Simulation summary

scalar-relativistic r2SCAN run on two-atom system of uncharged Cr and Rh in free space, lowest electronic state found, classical scattering by the repulsive part of the potential, Cr striking Rh at rest, by laboratory energy (remark: not checked against measurements) finished: nuclear stopping cross-section Sn(E) at E = 151 eV = 246 eV Å², nuclear stopping cross-section Sn(E) at E = 452 eV = 479 eV Å², nuclear stopping cross-section Sn(E) at E = 1505 eV = 913 eV Å², nuclear stopping cross-section Sn(E) at E = 4516 eV = 1440 eV Å²
harmonic transition-state theory on r2SCAN+rVV10//rev-vdW-DF2 run on surface reaction RhCl(PF3)2(ads) + AlH2(ads) → Rh(PF3)2(ads) + AlH2Cl(ads) on Rh(111) (remark: the same calculation in rev-vdW-DF2 missed its lab check on barriers; a bond is so stretched that an adsorbate may be little more than its pieces; the slab's lower magnetic state isn't used) finished: log10(kf/s⁻¹) at 200 °C, per site at unit coverages = 9.2, log10(kf/s⁻¹) at 300 °C, per site at unit coverages = 9.8, log10(kf/s⁻¹) at 400 °C, per site at unit coverages = 10.3, log10 of the reverse rate constant in s⁻¹ at 300 °C, per site at unit coverages = 3.5